formula; case; functional; remark; result
clean Si(100)-p(2×2) buckled-dimer surface after addition of 6.8 Br atoms per nm²; recoil ejection of SiBr from the surface, single trajectory, recoil energy 16.57 eV, whole SiBr group kicked along the outward surface normal, 3 Si–Si bonds to the surface, group's Si atom 2.10 Å below the topmost atom, 1.18 nm² cell, 0 K; r²SCAN molecular dynamics; -; "potential energy gain after 9.59 fs 0.91 eV; potential energy gain after 19.66 fs 2.68 eV; potential energy gain after 30.09 fs 4.41 eV; potential energy gain after 42.84 fs 5.60 eV; potential energy gain after 54.34 fs 6.49 eV; potential energy gain after 66.46 fs 7.48 eV"
fluorinated monoclinic HfO2(001), with 7.6 bridging F per nm², then modified (added HF: 0.9 per nm²); recoil ejection of HfF3 from the surface, kick along the outward normal to the group HfF3 as a whole with ligands that it shared with its neighbours, which has 4 Hf-O and 2 F-Hf bonds to the surface and whose Hf lies 1.74 Å below the highest atom, 1.06 nm² cell at 0 K, one trajectory after a recoil of 11.89 eV; r²SCAN molecular dynamics; may be off, as the trajectory didn't conserve energy well; "potential energy gain after 17.8 fs 1.50 eV; potential energy gain after 35.8 fs 2.80 eV; potential energy gain after 56.8 fs 4.50 eV; potential energy gain after 82.3 fs 6.19 eV; potential energy gain after 113.8 fs 7.89 eV; potential energy gain after 157.3 fs 8.55 eV"
bare W(110) plus 14.2 O/nm²; one impact of a neutral 15 eV Ar atom, incident along the normal, aimed at a point 0.1 Å from the middle of the widest gap between the top atoms, on a line that passes 1.47 Å from O 1.2 Å above the top and 1.59 Å from O 1.2 Å above the top, slab at 0 K, depths below the host's highest atom, negative above it; r²SCAN molecular dynamics; one trajectory, not a mean; "potential energy gain after 1.3 fs -0.03 eV; potential energy gain after 8.9 fs 0.15 eV; potential energy gain after 16.6 fs 1.53 eV; potential energy gain after 26.3 fs 6.59 eV; potential energy gain after 45.3 fs 10.91 eV; potential energy gain after 47.5 fs 10.65 eV"
clean Si0.5Ge0.5(100) with the p(2×2) buckled-dimer reconstruction; one impact of a neutral 35 eV Ar atom, incident along the normal, aimed at a point 0.1 Å from the highest atom, which is Ge, on a line that passes 0.09 Å from Ge at the top and 1.84 Å from Ge 1.7 Å below the top, slab at 0 K, depths below the host's highest atom, negative above it; r²SCAN molecular dynamics; one trajectory, not a mean; "potential energy gain after 1 fs 0.00 eV; potential energy gain after 6 fs 0.13 eV; potential energy gain after 11 fs 0.92 eV; potential energy gain after 16.2 fs 4.43 eV; potential energy gain after 23.4 fs 22.23 eV; potential energy gain after 43.8 fs 2.38 eV"
rearranged form of amorphous SiO2 with OH, then modified (added HCl: 4.1 per nm²); recoil ejection of SiCl2 from the surface, kick along the outward normal to the group SiCl2 as a whole, which has 2 Si-O bonds to the surface and whose Si lies 2.29 Å below the highest atom, 1.45 nm² cell at 0 K, one trajectory after a recoil of 24.4 eV; r²SCAN molecular dynamics; a learned potential made the glass; "potential energy gain after 76.45 fs 16.04 eV; potential energy gain after 91.45 fs 15.69 eV; potential energy gain after 107.95 fs 15.39 eV"
initially clean Mo(110) with 14.3 H atoms added per nm²; recoil ejection of MoH from the surface, whole MoH group kicked away from the surface along its normal, ligands shared with neighbours included, 10 Mo-Mo, 2 Mo-H and 2 H-Mo surface bonds, Mo 1.08 Å below the topmost atom, 0.84 nm² slab cell at 0 K, single trajectory, 8.426 eV recoil; r²SCAN molecular dynamics; -; "potential energy gain after 144.26 fs 7.44 eV; potential energy gain after 194.8 fs 7.63 eV"
initially clean TiN(100) with 8.4 Cl atoms added per nm²; recoil ejection of TiCl from the surface, 10.87 eV center-of-mass recoil of TiCl along the outward normal, with its Ti atom 2.21 Å below the highest atom and 5 Ti-N bonds to the substrate, cell area 0.71 nm², T = 0 K, one trajectory; r²SCAN molecular dynamics; -; potential energy gain after 224.99 fs 7.67 eV